Simulation summary

According to r²SCAN+rVV10, the reaction Si-O + H2 → Si-H + H-O of one molecule with one Si-O bond in OH-containing amorphous SiO2 (OH/Si molar ratio 1/6, cell composition Si36O75H6) (reactant geometry with the molecule by one typical bond, r(Si–O) = 1.61 Å, θ(Si–O–Si) = 157°, CN(attacked Si) = 4 O, CN(leaving O) = 2 Si) (remark: the glass is a bond-switching model) has a Si–O distance (attacked atom to leaving atom) of 1.61 angstrom, a Si–H distance (attacked atom to the molecule's attacking atom) of 2.82 angstrom, an interatomic distance between the reacting molecule's attacking H and the migrating H of 0.74 angstrom and a separation between the departing oxygen and the hydrogen being transferred of 2.60 angstrom.